DFT results

A Si atom (in SiH; bonded to H, and to 3 O of the surface) of the adsorbed product of the step O-H* + (O)2SiHCl* → (O)3SiH* + HCl (earlier: SiHCl3 binds at O-H and loses Cl as HCl, then the grafted group loses Cl as HCl to another O-H) on a-SiO2 (4.1 OH/nm²) (at a coverage of 0.69/nm²) was studied in r²SCAN ΔSCF on r²SCAN+rVV10 geometries (remark: not checked against measurements; one small patch, and a learned potential made the glass; the surface is metastable, as it has a lower form; the product may have lower forms), where its core-level Si 2p3/2 binding-energy shift (relative to Si bonded to H and 3 Cl in gaseous SiHCl3) equals -0.82 eV, its initial-state part of the Si 2p3/2 shift (relative to Si bonded to H and 3 Cl in gaseous SiHCl3) equals -0.58 eV and its final-state (screening) part of the Si 2p3/2 shift (relative to Si bonded to H and 3 Cl in gaseous SiHCl3) equals -0.24 eV.
A Si atom (in SiH2; bonded to 2 H, and to 2 Si and Ti of the surface) of reacted SiH2Cl2 (split into SiH2 (on Si and Ti) and 2 × Cl (on Ti)) on TiSi2(001) (Strukturbericht C54, clean surface) (at a coverage of 0.64/nm²) was studied in RPBE ΔSCF on r²SCAN+rVV10 geometries (remark: not checked against measurements; the thin slab distorts; the surface is metastable, as it has a lower form; other products may be lower), where its core-level Si 2p3/2 binding-energy shift (relative to Si bonded to 2 H and 2 Cl in gaseous SiH2Cl2, after adding the adsorbate-free surface's work function) equals -5.59 eV.
A Si atom (in C2H6NSi; bonded to N, and to 3 Ru of the surface) of reacted SiH3(NMe2) (split into C2H6NSi (on Ru) and 3 × H (on Ru)) on bare Ru(0001) surface (at a coverage of 0.99/nm²) was studied in RPBE ΔSCF on r²SCAN+rVV10 geometries (remark: not checked against measurements; other products may be lower), where its core-level Si 2p3/2 binding-energy shift (relative to Si bonded to 3 H and N in gaseous SiH3(NMe2), after adding the adsorbate-free surface's work function) equals -2.21 eV.
Within HSE06 ΔSCF on r²SCAN+rVV10 geometries, a Si atom (bonded to 3 C and Cl) of intact adsorbed SiMe3Cl on a-HfO2 (6.7 OH/nm²) (at a coverage of 0.84/nm²) (remark: not checked against measurements; one small patch, and a learned potential made the glass) is found to have a core-level Si 2p3/2 binding-energy shift (relative to Si bonded to 3 C and Cl in gaseous SiMe3Cl) of -0.68 eV.
Within r²SCAN ΔSCF on r²SCAN+rVV10 geometries, a Si atom (in C6H16NSi; bonded to 2 H and N, and to O of the surface) of reacted SiH3(NiPr2) (split into C6H16NSi (on Al and O) and H (on Al)) on bare, unpassivated (0001) surface of the α polymorph of Al2O3 (at a coverage of 0.73/nm²) (remark: not checked against measurements; other products may be lower) is found to have a core-level Si 2p3/2 binding-energy shift (relative to Si bonded to 3 H and N in gaseous SiH3(NiPr2)) of 0.66 eV, an initial-state part of the Si 2p3/2 shift (relative to Si bonded to 3 H and N in gaseous SiH3(NiPr2)) of 1.67 eV and a final-state (screening) part of the Si 2p3/2 shift (relative to Si bonded to 3 H and N in gaseous SiH3(NiPr2)) of -1.01 eV.
A Si atom (bonded to 2 N and 2 C) of intact adsorbed SiMe2(NMe2)2 on Ir(111) surface with a 1/4 ML (2×2) oxygen overlayer in fcc hollow sites (at a coverage of 0.98/nm²) was studied in RPBE ΔSCF on r²SCAN+rVV10 geometries (remark: not checked against measurements; the hole is probably overscreened in this small cell), where its core-level Si 2p3/2 binding-energy shift (relative to Si bonded to 2 N and 2 C in gaseous SiMe2(NMe2)2, after adding the adsorbate-free surface's work function) equals 0.59 eV.
A Si atom (in C3H9Si; bonded to 3 C, and to 3 Mo of the surface) of reacted SiMe3Cl (split into C3H9Si (on Mo) and Cl (on Mo)) on bare Mo(110) (coverage 0.89 per nm²) was studied in RPBE ΔSCF on r²SCAN+rVV10 geometries (remark: not checked against measurements; other products may be lower), where its core-level Si 2p3/2 binding-energy shift (relative to Si bonded to 3 C and Cl in gaseous SiMe3Cl, after adding the adsorbate-free surface's work function) equals -2.51 eV.
A Si atom (bonded to 3 H and N) of intact adsorbed SiH3(NiPr2) on clean (100) surface of silicon with p(2×2) ordering of buckled dimers (at a coverage of 0.85/nm²) was studied in PBEsol ΔSCF on r²SCAN+rVV10 geometries (remark: not checked against measurements; at best metastable, as a reacted form is lower), where its core-level Si 2p3/2 binding-energy shift (relative to Si bonded to 3 H and N in gaseous SiH3(NiPr2)) equals -0.14 eV.